Calculated properties

Q: What does LDA give for rock-salt magnesium selenide [Fm-3m, #225] (uniaxial [111] strain of -4.5%)?
A: The V/N is 19.2 Å^3/atom.

Task: estimate the HSE06+D3 result for PH4Br (phosphonium bromide) [P4/nmm, #129] (shear strain of +3% between the [100] and [001] directions).
Answer: mean distance to the closest neighbouring atom 1.595 angstrom, shortest Br–X distance (X in the first shell) 2.568 angstrom and maximum first-shell Br–neighbour separation r_max 2.684 angstrom